Calculated properties

formula & space group & case & functional & remark & result \\
\hline
bixbyite In$_{2}$O$_{3}$ & - & (O$_{\mathrm{i}}$ + O$_{\mathrm{i}}$) complex, charge -2, C1 symmetry, local vibrational mode: the 4th highest of 5, mostly of atoms other than the defect's O and O & r2SCAN & its lab check passed, but had no case like this & harmonic isotopic frequency shift on replacing ¹⁶O with ¹⁸O at both O sites of the defect -1.2 cm^-1 \\
Si0.5Ge0.5(100)-(2×1), with one H on each dimer atom, then modified (added O: 3.3 per nm²) & - & recoil ejection of SiH from the surface, kick along the outward normal to the group SiH as a whole, which has 1 Si-Ge and 2 Si-O bonds to the surface and whose Si lies 1.36 Å below the highest atom, 1.22 nm² cell at 0 K, one trajectory after a recoil of 15.58 eV & r2SCAN molecular dynamics & - & m(SiH) within the atomic spheres at t = 5.35 fs 0.00 μB; m(SiH) within the atomic spheres at t = 11.46 fs 0.00 μB; m(SiH) within the atomic spheres at t = 17.97 fs 0.00 μB; m(SiH) within the atomic spheres at t = 26.84 fs 0.01 μB; m(SiH) within the atomic spheres at t = 37.93 fs 0.01 μB; m(SiH) within the atomic spheres at t = 49.78 fs 0.14 μB \\
a-InZnO (In:Zn = 2:1) & - & O atom (bonded to 2 In and 2 Zn; 3.01 Å from the defect) at an O vacancy holding one H (charge -1; as H on metal; the missing O was bonded to 2 In and 2 Zn; nearest metals Zn at 1.8 Å, In at 1.8 Å, Zn at 2.3 Å, In at 2.3 Å and Zn at 3.3 Å) & HSE06 on r2SCAN geometries & such values missed their lab check; a learned potential made the glass; the structure isn't a minimum in HSE06; it may ionize in a larger cell; metals trap two of the electrons, and in HSE06 such forms are almost never as stable as charge +1 & ¹⁷O quadrupole coupling C_Q (eQV_zz/h) 2.84 MHz \\
OH/H-terminated Ge(100)-(2×1) (one of each per dimer, all OH on the same side of the dimer row) & - & I atom (bonded to Ge of the surface) of reacted SiH2I2 (split into H3IO2Si (with H2O2 from the slab, with no bond to the surface), H (on Ge) and I (on Ge)), coverage 0.78 per nm² & PBEsol ΔSCF on r2SCAN+rVV10 geometries & its lab check passed, but had no case like this; other products may be lower & E$_{B}$(I 3d5/2) (adsorbate-free surface E$_{vac}$ = 0, calibrated to one experimental line) 624.32 eV \\
the gas-phase protolysis MgCp2 + N2H4 → Mg(NH2NH)Cp + CpH & - & - & PBE0-D3(BJ)//ωB97X-D3(BJ) & - & ΔH$_{r}$(T = 298 K) 87.5 kJ mol⁻¹ \\
MgO & - & (Ga$_{\mathrm{Mg}}$ + Li$_{\mathrm{Mg}}$) complex, charge -1, spin 1/2, about C2v symmetry, nucleus: Mg with 6 O at 2.05 to 2.11 Å, 4.23 Å from the atom with the most spin, mean of 2 alike & HSE06 & this charge is never the stable one; the isotropic part lacks core polarization & principal value of A(²⁵Mg) with the lowest magnitude -6.58 MHz; magnesium-25 hyperfine interaction along the principal axis of second-strongest coupling -6.58 MHz; ²⁵Mg principal hyperfine coupling constant of largest magnitude -7.55 MHz \\
amorphous SiO$_{2}$ with 1.4 free OH groups per square nanometre & - & ligand transfer O* + SOF2 → O-SOF* + F*, which hands F to a top Si atom (originally bonded to 4 O), 1.45 nm² cell & RPBE//r2SCAN+rVV10 & not checked against measurements; one patch of a glass that a learned potential made; the site is in a strained three-membered ring; the surface is metastable, as it has a lower form & intrinsic activation energy (relative to the adsorbed reactant) 1.37 eV; E$_{TS}$ − E$_{separated}$ reactants 1.53 eV; transition-state energy relative to the final state, E$_{TS}$ − E$_{FS}$ 2.57 eV; overall barrier height, max(E$_{j}$ − E$_{i}$) for state j after state i 1.53 eV \\
La on Si's site with added H near the interface of nitrided SiO2 on the polar faces of 4H-SiC & - & 2.9 Å into the 4H-SiC from interface 1, the Si face, (0001), of 4H-SiC against nitrided SiO2 & HSE06 & one site in one model; this method missed its lab check & isotropic part of the C$\bar{1}$3 hyperfine tensor on the atom with the most spin, charge state +1 42.3 MHz \\
scission of the bond between Al and CH$_{3}$CH(CH$_{2}$)CH$_{3}$ in Al(CH$_{3}$CH(CH$_{2}$)CH$_{3}$)2(acac)* giving Al(CH$_{3}$CH(CH$_{2}$)CH$_{3}$)(acac)* + CH$_{3}$CH(CH$_{2}$)CH$_{3}$* on the Al/Ru-terminated RuAl(110) slab & - & acac: acetylacetonate & r2SCAN+rVV10//rev-vdW-DF2 & this method puts whole depositions too far uphill; the slab's lower magnetic state isn't used & reaction energy at infinite separation of the adsorbed species -0.77 eV \\
AlN(10$\bar{1}$0) fully covered with Al–NH$_{2}$ and N–H groups (one adsorbate per top-layer Al or N) & - & band of the symmetric N-H stretch of NH2 bonded to Hf (2 modes per cell) at the reacting site after the step N-H* + N-Hf(NH2)3* → (N)2Hf(NH2)2* + NH3 (earlier: HfCl4 binds at N-H and loses Cl as HCl, then NH3 replaces the grafted group's Cl with NH2, releasing HCl (three times)), 0.9 nm² cell & rev-vdW-DF2 & the product may have lower forms & average length of the stretching bonds 1.023 Å \\
the gas-phase protolysis SiH2IN(CH3)2 + HI → SiHI2N(CH3)2 + H2 & - & - & ωB97M-V//ωB97X-D3(BJ) & - & quantum tunnelling correction factor at 100 °C from the Eckart model for the highest transition state 1.2; quantum tunnelling correction factor at 200 °C from the Eckart model for the highest transition state 1.1; quantum tunnelling correction factor at 300 °C from the Eckart model for the highest transition state 1.1; quantum tunnelling correction factor at 400 °C from the Eckart model for the highest transition state 1.1 \\
nonpolar layered hexagonal Al$_{0.75}$Sc$_{0.25}$N with its layers held flat and calcium substituting for 4.17% of the cations and oxygen for 4.17% of the anions & - & stress-free, one quasi-random Al34Sc12Ca2N46O2 cell & LDA & not checked against measurements & total energy relative to the wurtzite structure 79.3 meV per formula unit \\
the reaction CH3CH2CH2* → CH3CHCH2* + H* on Al-terminated D023-ZrAl3(110) & - & - & optB88-vdW//rev-vdW-DF2 & not checked against measurements & reaction energy at infinite separation of the adsorbed species 0.09 eV \\
CH$_{3}$O/Ru(0001) precovered with p-cymene at a density of 0.6 nm⁻² & - & 1.59 nm² cell, cymene: p-cymene & optB88-vdW//rev-vdW-DF2 & the same calculation in rev-vdW-DF2 missed its lab check on clean surfaces; the clean surface's cell may differ in width & adsorption energy relative to that on the clean surface (positive = destabilized) 0.07 eV \\
wurtzite GaN & P63mc & Ca on Ga's site next to Si on Ga's site, in its lowest form at each charge & DD-r2SCAN & not checked against measurements & lowest eigenvalue of the elastic dipole tensor in charge state 0 (positive for lattice expansion) 3.1 eV; intermediate eigenvalue of the elastic dipole tensor in charge state 0 (positive for lattice expansion) 6.9 eV; largest principal value of the elastic dipole tensor in charge state 0 (positive for lattice expansion) 11.1 eV \\
S substituting for one Si atom at a depth of 2.1 Å in Sc-terminated ScSi(010) & - & axes c < a < b & RPBE on rescaled rev-vdW-DF2 geometries & the same calculation in rev-vdW-DF2 missed its lab check on pure metals; run without spin, though it may be magnetic & E$_{sub}$ (S from H$_{2}$S(g) − H$_{2}$(g), Si to Si(s)) -0.29 eV \\
hydroxylated wurtzite ZnO(0001), with 5.6 bridging OH per nm² & - & reaction O-SnMe3* + H2O → O-SnMe2(OH)* + CH4 (co-reactant's ligand exchange; following O-H* + SnMe4 → O-SnMe3* + CH4; the grafted Sn is bonded to one O of the surface), 1.08 nm² cell & r2SCAN+rVV10 & the polar slab has an unscreened field; the saddle covers only a later part of the step & TS distance between the Sn and O atoms that become bonded 2.07 Å; TS distance between the H and O atoms that become bonded 0.99 Å; TS distance between the H and C atoms that become bonded 1.45 Å; transition-state interatomic distance of the O–H bond broken in the reaction, smaller of two values 1.21 Å; R(O-H) in the transition-state geometry, longer of the two bonds broken 2.90 Å; R(Sn-C) in the transition-state geometry, bond broken 2.53 Å \\
dissociation of adsorbed SiH$_{2}$I$_{2}$ into adsorbed SiH$_{2}$I and I on the Br-covered, Si-terminated TaSi$_{2}$(10$\bar{1}$2) surface (7.9 Br nm⁻²) & - & 1.53 nm² cell & rev-vdW-DF2 & this method missed its lab check on clean surfaces' barriers; the surface itself rearranges; the layer rearranges into a higher form than its reference, and a lower one may exist; an adsorbed state may be short-lived; the layer has a lower arrangement that the search missed; may include a further rebuilding of the surface; only an estimate, as no saddle converged & transition-state energy relative to the separately adsorbed products 1.84 eV \\
N dangling bond (backed by two Si) near the interface of Si3N4 on GaN(1-100) & - & 3.4 Å into the amorphous Si3N4 from interface 2, total charge 0, reaction: N• + H2 → N-H + H & HISS & one path at one site in one model; not checked against measurements & reaction energy from isolated reactants to isolated products -0.42 eV \\
gaseous GaC13H29N2O2, the monomer of Ga2(C12H26N2O2)2(Me)2 (C12H26N2O2 has SMILES CN(C)CCN(CC(C)(C)[O-])CC(C)(C)[O-]) & - & from the crystal with space group P21/c, 2 formula units per primitive cell, hypothetical packing copied from the Al analogue & rev-vdW-DF2 & - & total dipole moment μ$_{tot}$ 5.11 D \\
a-GaZnO (Ga:Zn = 2:1) & - & Ga atom (bonded to 4 O at 1.84 to 1.89 Å) (the higher in coupling of 2 such), defect-free, quenched sample 4 & r2SCAN with semicore states & such values missed their lab check; a learned potential made the glass & NQCC C_Q for Ga-71 27.1 MHz \\
monoclinic ZrO$_{2}$ & - & (Ge$_{\mathrm{Zr}}$ + Sr$_{\mathrm{Zr}}$) complex, in its lowest form at each charge & r2SCAN & the pair may not be bound; its two charges lie on unlike sites or axes; not checked against measurements & trap level E$_{t}$ − E$_{v}$ (2−/4−) 3.56 eV; d(E$_{T}$ − E$_{V}$)/dp, -2/-4 level 48 meV/GPa; pressure coefficient of the energy separation from the (-2/-4) level up to the CBM -47 meV/GPa \\
Si–Si bond cleavage in the silicon cluster model Si(SiH$_{3}$)(OH)$_{2}$-SiH$_{3}$ by HF with HCl in aqueous solution & - & 3 further explicit waters, etchant at 1 mol/L, its parts already together, associative path & ωB97M-V/C-PCM//B3LYP-D4 & this method missed its lab check & complexation free energy at 25 °C (reactant complex minus separated reactants) 15.9 kJ mol⁻¹ \\
4H-SiC & #186 & Mg$_{\mathrm{Si}}$, 4H polytype, charge 0, C3v symmetry, local vibrational mode: the 2nd highest of 3, mostly of atoms other than the defect's Mg, 2-fold degenerate, in a phonon gap & r2SCAN & its lab check passed, but had no case like this & vibrational frequency in the harmonic approximation 661 cm^-1; harmonic vibrational frequency (96-site supercell, single k-point) 652 cm^-1; harmonic wavenumber ν̃ of the ²⁶Mg-labelled defect (²⁶Mg replacing ²⁴Mg) 660 cm^-1 \\
the gas-phase dissociative electron attachment e⁻ + SiCl3(StBu) → SiCl2(StBu)⁻ + Cl & - & - & CCSD(T)//ωB97X-D3(BJ) & not checked against measurements & thermochemical threshold E$_{th}$(0 K) 2.01 eV \\
amorphous Si$_{3}$N$_{4}$ with surface concentrations [F] = 4.3 nm⁻² and [NH] = 4.3 nm⁻² & - & etch step ClF3(g) → ClF2 (on a further N) + F (on the site's own Si), with none of the surface's bonds parted (the first reaction of ClF3 near the Si-N back bond of (*N)SiF3; once the site has reacted with 2 HF), at a site with one Si that starts bonded to F at 1.57, F at 1.58, F at 1.58 and N at 1.67 Å, 1.16 nm² cell & rev-vdW-DF2//r2SCAN+rVV10 & r2SCAN+rVV10 missed its lab check on barriers; another bond may react more easily; its edge-sharing tetrahedra may be unusually reactive; one patch of a glass that a learned potential made; one site of one small amorphous model; the product is barely a minimum; the surface is metastable, as it has a lower form & back-reaction barrier -0.02 eV \\
amorphous Ga-Zn oxide (Ga:Zn = 1:1) & - & Ga atom (bonded to 4 O at 1.82 to 1.91 Å) (the lower in coupling of 2 such), defect-free, quenched sample 3 & LAK on r2SCAN geometries & such values missed their lab check; a learned potential made the glass & NQCC C_Q for Ga-71 16.2 MHz \\
Mo & #229 & (100) cleavage through a layer of substitutional S on Mo sites, 2.52 S per nm² or 1 per 4 primitive cells of the plane, neutral cell, cut between atomic planes 1.58 Å apart, with S in the crystal before cleaving & r2SCAN & r2SCAN probably overstates the clean faces' magnetism & S Bader charge -1.01 e; shortest sulfur-molybdenum distance 2.461 Å; length increase ΔL perpendicular to the sheet 0.00 Å \\
CoSi & #198 & B20 structure, in tension along [111], other stresses relaxed & PBEsol & the same calculation in r2SCAN missed its lab check & ideal tensile strength (ITS, first local maximum in true stress) 32.8 GPa \\
a single Ag adatom at an A step (with a square microfacet) of Pd(111) & - & - & transition-state theory on PBEsol & the same calculation in r2SCAN+rVV10 missed its lab check on barriers & hop frequency per pathway along the bottom of the step at 25 °C 7.3e+06 s⁻¹; hop frequency per pathway along the bottom of the step at 100 °C 9.7e+07 s⁻¹; hop frequency per pathway along the bottom of the step at 250 °C 1.9e+09 s⁻¹; hop frequency per pathway along the bottom of the step at 400 °C 9.5e+09 s⁻¹ \\
a-InZnO (In:Zn = 1:1) & - & Zn atom (bonded to 4 O at 1.85 to 2.03 Å), defect-free, quenched sample 7 & LAK on r2SCAN geometries & such values missed their lab check; a learned potential made the glass & C_Q(⁶⁷Zn) -25.3 MHz \\
one Sc atom on free-standing monolayer h-BN with a Stone-Wales defect & - & - & RPBE on r2SCAN+rVV10 geometries & not checked against measurements; a trap on the path costs more to leave; from below, a trap on the path costs more to leave; the highest hop lies on one face, not in the crossing & top-to-bottom penetration barrier (E$_{b}$) from the as-landed adsorbed state 3.09 eV; penetration barrier from below, relative to the landing site 0.39 eV \\